Calculated properties

Crystal	Symmetry	Case	Theory	Remark	Result
Mg2Cd5STe6	Cm	-	r²SCAN	-	energy of formation -0.74 eV per atom
Cs2NaSbO4	I-4	-	GGA-PBEsol	-	volume 21.4 Å³ per atom
TlIrS2	P63/mmc	-	GGA-PBEsol	without LO-TO splitting	top optical phonon 331 cm⁻¹
strontium boride (SrB6)	Pm-3m	[110] axis strained uniaxially by -2.25%	PET-OMat-S (machine-learned potential)	-	energy relative to the unstrained cell 3.810 meV/atom; uniaxial stress, positive in tension -5.132 GPa